Calculations on CH4 adsorbed on bare Si0.5Ge0.5(100), with buckled dimers (p(2×2)) (coverage 0.82 per nm², intact) with r2SCAN+rVV10 (remark: one random arrangement of the alloy) yield a closest nonbonded contact between adsorbate C and surface Si of 3.36 Å and a largest Δd(C-H) on adsorption of 0.004 Å.